The point defect Zr_Hf in monoclinic Cu4Hf2Ni3 (C2/m, no. 12) (substituted fraction x = 1/8) was studied in HSE (remark: doubtful: it includes the strain energy of another functional's geometry), where its substitutional energy equals 0.03 eV.
Sn-site vanadium (site 2 of 2) in rhombohedral S2Sn (R-3m, no. 166) (substituted fraction x = 1/12) was studied in rVV10 (remark: doubtful: the moment doesn't fit the electron count, so bands are partly filled on this k-mesh), where its net magnetic moment of the simulation cell (spin only) equals 0.778 μB and its highest spin moment of any atom equals 0.636 μB.
Within HSE, Y substituting for Sr (12-fold site) in Sr2Mg5Si3 (Cmm2) (1 in 6) is found to have a density of states within about 0.4 eV of the Fermi energy of 0.229 states/eV per atom.
tetragonal Br5Fr2NbSe (I4mm, no. 107) was studied in GGA-PBEsol, where its bulk modulus K equals 11 GPa.
The point defect Zn_Ir in tetragonal CuIrNi6 (P4/mmm, no. 123) (substituted fraction x = 1/4) was studied in GGA-PBEsol, where its density of states within about 0.4 eV of the Fermi energy equals 1.441 states/eV per atom, its DOS spin polarization near EF equals -23.92 %, its net magnetic moment of the simulation cell (spin only) equals 9.746 μB and its highest spin moment of any atom equals 0.466 μB.
tetragonal Ca2GaIr2Si (P4mm, no. 99) was studied in r²SCAN, where its density of states within about 0.4 eV of the Fermi energy equals 0.382 states/eV per atom.
The point defect Ba_i⁰ in triclinic Ba2LaO6Ru (P-1, no. 2) (supercell size: 30 atoms) was studied in r²SCAN (remark: not the ground state), where its maximum displacement of a host atom from its unrelaxed position equals 0.690 Å.
A neutral In-on-P antisite (site 1 of 4) in InAl3P4 (R3m) (32-atom cell) was studied in mTASK (remark: doubtful), where its net magnetic moment of the simulation cell (spin only) equals 0.222 μB and its highest spin moment of any atom equals 0.037 μB.
The (11-20) surface of YAgSe2 (P-3m1) (12.1 Å film) was studied in optB86b-vdW, where its conduction band minimum below the vacuum level equals 3.97 eV.
UIr2Ge2 (P4/nmm) was studied in r²SCAN (remark: not the ground state), where its total magnetic moment per atom equals 0.51 μ_B/atom.
Within GGA-PBEsol, a (001) film of Ni3GeSi2 (about 8 Å thick ({101} on the underlying tetragonal axes), with Pt for the outermost Ni) is found to have an average nearest-neighbor distance of 2.328 Å, a distance between the outermost atomic planes of 7.142 Å and a nearest-neighbor distance between a substituted site and the rest of the film of 2.309 Å.
The point defect As_S (site 4 of 5) in trigonal Hf2S5Se3Sn2 (P3m1, no. 156) (substituted fraction x = 1/15) was studied in HSE06+D3(BJ), where its calculated E_LUMO − E_HOMO equals 0.000 eV.
When undoped Mg2O4Si (forsterite, Pnma) is measured, the band gap is 8.7 eV (300 K, normal-incidence specular reflectance). The point defect Ge_Mg (6-fold site) in orthorhombic Mg2O4Si (Cmc21, no. 36) (substituted fraction x = 1/20) was studied in GGA-PBEsol, where its calculated largest Eg near the Fermi energy equals 2.967 eV and its calculated E_LUMO − E_HOMO equals 2.967 eV.
Within HSE, the point defect Cd_Ir in cubic H6IrK2Na (Fm-3m, no. 225) (substituted fraction x = 1/4) (remark: doubtful: it includes the strain energy of another functional's geometry) is found to have a substitutional energy of 5.21 eV.
Within GGA-PBEsol, the point defect V_La⁰ in tetragonal Ag6Al2La (P4/mmm, no. 123) (supercell size: 36 atoms, reference: pure elements) is found to have a defect formation energy of 4.18 eV.
The point defect W_Mg (6-fold site) in trigonal Mg3Nb6O11 (P-3m1, no. 164) (substituted fraction x = 1/6) was studied in r²SCAN, where its net magnetic moment of the simulation cell (spin only) equals 2.001 μB.
The point defect V_Ta⁰ in trigonal Pt2S3Se3Ta (P3m1, no. 156) (supercell size: 36 atoms) was studied in r2SCAN+rVV10, where its density of states within about 0.4 eV of the Fermi energy equals 0.245 states/eV per atom.
W-site vanadium in tetragonal GeSi3TaW (P4mm, no. 99) (substituted fraction x = 1/4) was studied in WC, where its density of states within about 0.4 eV of the Fermi energy equals 0.267 states/eV per atom.
Within r2SCAN+D3(BJ), the point defect Si_B in orthorhombic BGaNP (Pmc21, no. 26) (substituted fraction x = 1/8) is found to have a substitutional energy of 0.59 eV.
Within GGA-PBEsol, the point defect Gd_Cd in cubic CdS (F-43m, no. 216) (substituted fraction x = 1/16) is found to have a unit-cell parameter a of 5.866 Å, a ⟨dNN⟩ (dopant site, 4-fold coordination) of 2.644 Å and a change in average atomic volume of 2.173 %.
Within PBEsol+D3(BJ), a 2D slab of C3NH5Br is found to have an ionization energy of 6.73 eV.
Within HSE, orthorhombic IrMo2ReTa4 (Pmmm, no. 47) is found to have a heat of formation of -0.52 eV per atom.
Within MACE-MPA-0 (machine-learned potential), tetragonal MgMnSc2 (P4/mmm, no. 123) is found to have a bulk modulus K of 38 GPa.
Bi at the Al position in Nb2AlC MAX phase (site fraction 1/8) was studied in r²SCAN, where its density of states within about 0.4 eV of the Fermi energy equals 0.384 states/eV per atom.